Formula & Case & Theory & Remark & min. optical phonon freq. at Γ (24 atoms/cell, no NAC) [cm-1] & max. optical phonon freq. at Γ (24-atom cell, no NAC) [cm-1] \\
\hline
GeO$_2$ anatase & fully optimized at 0 GPa, I41/amd space group & DFT (PBEsol) & not checked against measurements & 94 & 794 \\